Simulation summary

1. outward diffusion of O at the N-terminated ε-TaN(10-11) surface, 1.2 O atoms/nm², from its most stable site up to 2.15 Å deep to that on the surface: r2SCAN+rVV10 + harmonic transition-state theory on rescaled rev-vdW-DF2 geometries and vibrations (remark: not checked against measurements; metastable, as a structure with a displaced host atom lies lower) decimal logarithm of the rate constant k in reciprocal seconds at 200 °C 11.6, decimal logarithm of the rate constant k in reciprocal seconds at 300 °C 11.9, decimal logarithm of the rate constant k in reciprocal seconds at 400 °C 12.1
2. amorphous In-Ga oxide (In:Ga = 1:2), O atom (bonded to 1 In and 2 Ga; 3.99 Å from the defect) (the higher in coupling of 2 such) at an O vacancy holding two H (charge 0; as two H on metals; the missing O was bonded to 3 Ga; nearest metals Ga at 1.9 Å, Ga at 2.3 Å, Ga at 2.4 Å, Ga at 2.9 Å and Ga at 3.0 Å): DFT-r2SCAN (remark: such values missed their lab check; a learned potential made the glass) ¹⁷O quadrupolar coupling constant C_Q 5.82 MHz, EFG tensor asymmetry 0.34
3. HfCp(NMe2)3 adsorbed on bare monoclinic HfO2(001), molecular adsorption, coverage 0.95 nm⁻²: ωB97M-V//r2SCAN+rVV10 (remark: not checked against measurements; partly dissociated, with a bond stretched by over 18%; the surface is metastable, as it has a lower form; a bond of the surface opens) adsorption energy, negative when adsorption is favourable -4.51 eV
4. the reaction Co(EtCp)* + H* → Co* + EtCpH* on Co/Si-terminated CoSi2(110), EtCpH: 1-ethylcyclopentadiene: rev-vdW-DF2 (remark: this method puts whole depositions too far uphill) reaction energy for separately adsorbed reactants and products -0.58 eV
5. CHOH* on Ru(10-15) bearing 1.2 pre-adsorbed 1,3-cyclohexadiene (chd) molecules per nm², 1.69 nm² cell, chd: 1,3-cyclohexadiene: r2SCAN+rVV10//rev-vdW-DF2 (remark: the same calculation in rev-vdW-DF2 missed its lab check on clean surfaces; the clean surface's cell may differ in width) adsorption energy relative to that on the clean surface (positive = destabilized) -0.03 eV
6. ordered Hf0.5Zr0.5O2 in No. 7, Ga replacing Hf adjacent to Ta replacing Hf, polar orthorhombic phase, Hf and Zr in alternate (001) planes, charge -1, spin 1/2, about C1 symmetry, nucleus: O with 1 Ta at 2.04 Å, 1 Zr at 2.13 Å and 1 Hf at 2.15 Å, 2.04 Å from the atom with the most spin: DFT-HSE06 smallest-magnitude principal value of the ¹⁷O hyperfine tensor -3.34 MHz, intermediate-magnitude principal value of the ¹⁷O hyperfine tensor 7.25 MHz, ¹⁷O A-tensor eigenvalue of largest magnitude 8.46 MHz, core contribution to the ¹⁷O Fermi contact term 0.96 MHz
7. the second transition state in the aqueous cleavage of the Si-O bond of Si(OSiH3)F2-OSiH3 (a cluster model of SiO2) by F⁻, 2 further explicit waters, etchant at 1 mol/L, associative path; at this point: Si-O forms: ωB97M-V/SMD//B3LYP-D4 Si(central)–O(leaving) Wiberg index 0.60, IAO partial charge of the central Si 1.97 e, IAO charge on the leaving O -1.01 e, Si-O WBO (bond being formed) 0.10
8. bare Al(111), ordered monolayer of the carboxylic acid C13H10O2 (R-COOH → RCOO* + ½ H2, R = biphenyl-4-yl), 4.15 molecules per nm², 2 per cell: rev-vdW-DF2 (remark: this kind of calculation missed its lab check) monolayer thickness (top atom of the uncoated surface to top atom of the molecules, excluding H) 11.1 Å
9. wurtzite GaN in No. 186, interstitial Fe, defect charge +3, spin magnetic moment 5 μB: DFT-r2SCAN distance from Fe to each of its 4th through 6th closest N neighbors 2.57 Å, radial spring constant between iron and the 4th to 6th closest nitrogen atoms -0.9 eV/Å²
10. V2AlC in No. 194, Pt replacing vanadium: DFT-r2SCAN μ(Pt) 0 μB, relaxation volume ΔV_rel 4.3 Å^3, nearest Pt–C separation 2.29 Å, nearest Pt–Al separation 2.50 Å, nearest Pt–V separation 2.91 Å
11. monoclinic ZrO2, La replacing Zr adjacent to interstitial H, charge +1, spin 1/2, about C1 symmetry, nucleus: Zr with 7 O at 2.03 to 2.32 Å, 3.95 Å from the atom with the most spin: r2SCAN on HSE06 geometries (remark: a lower, rearranged state exists; the isotropic part lacks core polarization; in a test radical the isotropic part was over 25% off the all-electron value) Zr-91 spin-dipolar hyperfine constant A_dip (A∥ = A_iso + 2A_dip) -4.16 MHz
12. solid Ru(C11H19Si)2 (C11H19Si has SMILES CC1(C)C=C[C-]([Si](C)(C)C)C=C1), hypothetical molecular crystal built by substitution into the Fe analogue's structure, P21/c, 8 f.u. per primitive cell: rev-vdW-DF2 mean Ru–C bond distance 2.206 Å, nearest H–H distance between neighbouring molecules 2.04 Å, closest intermolecular C···H contact 2.75 Å, nearest C–C distance between neighbouring molecules 3.56 Å
13. Sc-doped tetragonal (P42/nmc) Hf0.75Zr0.25O2 with Sc on 12.5% of cation sites and compensating vacancies on 3.12% of O sites, zero pressure, one Hf21Zr7Sc4O62 SQS: DFT-PBEsol (remark: not checked against measurements) shortest axis of the pseudocubic unit cell 5.056 Å, length of the middle pseudocubic axis 5.058 Å, largest pseudocubic lattice parameter 5.113 Å
14. aqueous [Sr(C5H7O2)(OH)(H2O)5], distorted dodecahedral, singlet, ligand bound by 2 carbonyl O; ligand, in any protonation state: acetylacetonate: ωB97M-V/SMD//B3LYP-D4 with no outer waters lowest Wiberg bond order from Sr to the ligand's carbonyl O 0.05, highest Wiberg bond order from Sr to the ligand's carbonyl O 0.07, Wiberg index W_Sr–OH 0.06, lowest Sr–O(H2O) WBI 0.03, maximum strontium–water bond order (Wiberg) 0.05
15. hexagonal La2O3, N replacing O adjacent to N replacing O, charge +2, spin 1, on the O site with 6 La at a mean 2.73 Å and the O site with 4 La at a mean 2.39 Å, about Cs symmetry, nucleus: La with 6 O at 2.32 to 2.83 Å and 2 N at 2.61 to 2.93 Å, 2.93 Å from the atom with the most spin: DFT-HSE06 (remark: the isotropic part lacks core polarization) ¹³⁹La A-tensor principal component (smallest in magnitude) -3.15 MHz, principal ¹³⁹La hyperfine coupling of second-largest magnitude -5.46 MHz, ¹³⁹La A-tensor principal component (largest in magnitude) 11.0 MHz
16. reaction Rh(MeCp)(chd)* → Rh(MeCp)* + chd* on Rh(211) precovered with 7.3 CO per nm², 1.78 nm² cell, chd: 1,3-cyclohexadiene: optB88-vdW//rev-vdW-DF2 (remark: the same calculation in rev-vdW-DF2 missed its lab check on clean surfaces' barriers; the saddle has no imaginary mode on a rigid slab; the layer rearranges into a higher form than its reference, and a lower one may exist; the saddle is mainly another motion than the bond's breaking) forward barrier Ea,fwd, referenced to the adsorbed reactant 1.66 eV, saddle-point energy with respect to the gaseous reactant -0.91 eV